Computed values

## Ti5GeSi2 (Fmmm, #69)
hybrid DFT (HSE06) results
density of states N(E) averaged over approximately E_F ± 0.4 eV: 0.725 states/eV per atom

## GaAl2In2P3S3 (Pmm2, #25)
DFT-PBEsol results
electron band mass: 0.22 m₀

## CuLaBaS3(010) surface (P21/m, #11), d_slab = 6.1 Å
BEEF-vdW results
remark: doubtful: the result may have an error that comes from the set-up or the analysis
electron affinity: 3.09 eV

## Zn3CdS2Te2 (P3m1, #156), substitutional Sb impurity at the Te site (site 1 of 2), 1 of 8 replaced
DFT (LDA) results
remark: doubtful: it includes the strain energy of another functional's geometry
substitution energy E_sub: 1.27 eV

## ScLuY2O6(11-20) surface (P-6m2, #187), d_slab = 3.6 Å
hybrid DFT (HSE06) results
calculated bandgap: 4.58 eV

## Al2AuAgSc2 (P3, #143)
DFT-PBEsol results
formation enthalpy: -0.61 eV per atom

## Ta2TiC2 (C2/c, #15), substitutional O impurity at the C site, 1 of 12 replaced
DFT-PBEsol results
substitution energy E_sub: -2.44 eV

## Ta5Mo2 (I4/mmm), (100) surface, 4.8 Å film
PET-OMAD-S (machine-learned potential) results
surface energy per unit area: 3.07 J/m2

## Hg8STe7 (Fmm2, #42), substitutional Al impurity at the Hg site (site 2 of 4), 1 of 16 replaced
DFT-PBEsol results
remark: doubtful
substitution energy E_sub: -0.28 eV

## NiCaCN (P4/nmm, #129), substitutional O impurity at the N site, 1 of 8 replaced
DFT (LDA) results
density of states N(E) averaged over approximately E_F ± 0.4 eV: 0.316 states/eV per atom

## La3B2N4, film, in (100) orientation,, ~7 Å thick
DFT-PBEsol results
E_vac − E_F: 2.75 eV

## In3Lu3Te2Se4 (P1, #1)
hybrid DFT (HSE06) results
LuInSe2–LuInTe2 mixing energy (R3m endmembers as reference): 2.985 meV per atom

## Ga2ZnTi5(100) surface (I4/mmm, #139), d_slab = 9.9 Å
DFT-PBEsol results
surface energy per unit area: 1.89 J/m2

## Mg4Ca3(0001) surface (P63/m, #176), d_slab = 8.2 Å
DFT (r2SCAN) results
⟨d_NN⟩: 3.332 Å
separation of the film's two opposite outermost atomic planes: 5.700 Å
closest atom–atom distance: 3.193 Å

## InBaGe (P3m1, #156)
DFT (r2SCAN) results
density of states N(E) averaged over approximately E_F ± 0.2 eV: 0.413 states/eV per atom
mean Fermi speed: 5.812 10⁵ m/s

## Zn7CdTe8 (P3m1, #156), neutral Te-site vacancy (site 8 of 8), 48-atom host supercell
hybrid DFT (HSE06) results
calculated max. energy gap near E_F: 1.898 eV
calculated energy gap between occupied and unoccupied states: 1.898 eV

## Nb2Fe2O7(110) surface (C2/m, #12), d_slab = 10.0 Å
DFT-PBEsol results
surface energy per unit area: 0.31 J/m2

## Rh2NiAl3 (P4/mmm), (101) surface, 11.2 Å film
hybrid DFT (HSE06) results
E_vac − E_F: 3.80 eV

## Ta2MoGa2 (P4/mbm), (100) surface, 13.4 Å film
vdW-DF2 results
E_vac − E_F: 4.77 eV

## Ca4MgTe5 (R-3m)
PET-MAD-S 1.6 (machine-learned potential) results
formation enthalpy: -1.75 eV per atom

## Rh2Cr(10-10) surface (P63/mmc, #194), d_slab = 9.2 Å
DFT-PBEsol results
remark: doubtful
⟨d_NN⟩: 2.463 Å
separation of the film's two opposite outermost atomic planes: 8.162 Å
closest atom–atom distance: 2.422 Å

## Hf6Fe5Ni (Immm)
AM05 results
density of states N(E) averaged over approximately E_F ± 0.4 eV: 0.712 states/eV per atom

## Sn2Ru (I4/mcm, #140), substitutional Bi impurity at the Ru site, 12.5% Bi substitution
DFT-PBEsol results
density of states N(E) averaged over approximately E_F ± 0.4 eV: 0.526 states/eV per atom

## NiRhP (P-62m, #189)
HSE03 results
calculated bandgap: 0.00 eV

## Zr2Hf(10-10) surface (P6/mmm, #191), d_slab = 17.1 Å
rMS-RPBEl results
remark: doubtful: it includes the strain energy of another functional's geometry
surface energy per unit area: 2.01 J/m2

## RhCu2Al3 (P-3m1)
PET-OMat-S (machine-learned potential) results
volume: 13.3 Å3/atom

## CuPd3(0001) surface (P63/mmc, #194), d_slab = 8.9 Å
LDA (VWN) results
remark: doubtful: it includes the strain energy of another functional's geometry
surface energy per unit area: 1.80 J/m2

## Ga3Ti5(101) surface (I4/mcm, #140), d_slab = 6.6 Å
DFT-PBEsol results
density of states N(E) averaged over approximately E_F ± 0.2 eV: 1.118 states/eV per atom
spin polarization near the Fermi level: -6.85 %
maximum site-projected spin moment: 0.802 μB

## TiCo2Sn (P4/mmm), (110) surface, 8.7 Å film
DFT (r2SCAN) results
remark: doubtful: it includes the strain energy of another functional's geometry
surface energy per unit area: 1.29 J/m2

## InBi2Se4Cl (C2/m, #12), neutral Bi-site vacancy, 24-atom host supercell
DFT-PBEsol results
average outward displacement of the defect's nearest neighbors: -0.225 Å
maximum atomic displacement in the host lattice: 1.029 Å

## SnRhLu(10-10) surface (P-62m, #189), d_slab = 6.5 Å
DFT-PBEsol results
E_vac − E_F: 3.74 eV

## Mo2NbSe4Te2, substitutional Cr impurity at the Mo site (next to 6 Se) in a sheet, 1 of 6 replaced
DFT-PBEsol results
remark: doubtful: the cells may differ in a second way, such as a distortion that only some of them made, so their differences needn't come from the stated change
substitution energy E_sub: 0.65 eV